Calculated properties

We ran PBEsol on Cu2YMnSe4 (space group I-42m, #121) and found that its ΔE_f is -0.59 eV per atom.
When Pb3Hg2S5 (space group R3m) is calculated with r2SCAN+rVV10, the ΔE_f is -0.49 eV per atom.
We ran MS0 on PbSn2ZnSe4 (space group Pmm2, #25) (remark: doubtful: it includes the strain energy of another functional's geometry) and found that its ΔE_f is -0.34 eV per atom.
When Pb4Se3Te (space group R3m, #160) is calculated with PET-MAD-S 1.6 (machine-learned potential), the ΔE_f is -0.46 eV per atom.
We ran PBEsol on Na2H2Te (space group C2/c, #15) and found that its ΔE_f is -0.53 eV per atom.
We ran HSE06 on LaAuSe2 (space group Pnnm, #58) and found that its ΔE_f is -1.47 eV per atom.
When MgRuGa (space group Amm2, #38) is calculated with PET-MAD-S 1.6 (machine-learned potential), the ΔE_f is -0.27 eV per atom.
We ran SevenNet-l3i5 (machine-learned potential) on In5AlP4Sb2 (space group P3m1) and found that its ΔE_f is -0.18 eV per atom.
We ran PET-MAD-S 1.6+D3(BJ) (machine-learned potential) on CaPbF6 (space group R-3, #148) and found that its ΔE_f is -2.87 eV per atom.
We ran optB88-vdW on HfIrIn5 (space group P4/mmm) (remark: doubtful: it includes the strain energy of another functional's geometry) and found that its ΔE_f is -0.06 eV per atom.
When Ta2GaSi (space group P6_3/mmc, #194) is calculated with r2SCAN, the ΔE_f is -0.06 eV per atom.
When Co6TaSi4 (space group P-6m2) is calculated with BEEF-vdW (remark: doubtful: it includes the strain energy of another functional's geometry), the ΔE_f is -0.45 eV per atom.
We ran PBE+U on Gd2RuIn (space group P63cm) and found that its ΔE_f is -0.32 eV per atom.
When Hf3TiCu2 (space group Amm2, #38) is calculated with r2SCAN, the ΔE_f is -0.13 eV per atom.
When HfTa2Pt2S10 (space group C2/m, #12) is calculated with LDA (remark: doubtful: it includes the strain energy of another functional's geometry), the ΔE_f is -1.06 eV per atom.
When SbBPAs (space group R3m, #160) is calculated with RPA@r2SCAN, the ΔE_f is -0.01 eV per atom.
When Ga2Zn2O5 (space group P-3m1) is calculated with AM05 (remark: doubtful: it includes the strain energy of another functional's geometry), the ΔE_f is -1.60 eV per atom.
We ran r2SCAN+rVV10 on TaSn2PtTe8 (space group P3m1, #156) and found that its ΔE_f is -0.24 eV per atom.
We ran r2SCAN on Hf3Co2NiSi3 (space group P3m1) and found that its ΔE_f is -0.43 eV per atom.
We ran TM on MgLa2SiO6 (space group R-3) and found that its ΔE_f is -3.35 eV per atom.
We ran PBE on LaCrGe3 (space group P6_3/mmc, #194) and found that its ΔE_f is -0.45 eV per atom.
When BaBPO5 (space group P3_221, #154) is calculated with PBEsol, the ΔE_f is -2.74 eV per atom.
When Ti2TaNbRu2Al10 (space group I4/mmm, #139) is calculated with HSE06, the ΔE_f is -0.38 eV per atom.
We ran mBEEF on FeMnSe3 (space group P2_1/m, #11) (remark: doubtful: it includes the strain energy of another functional's geometry) and found that its ΔE_f is -0.31 eV per atom.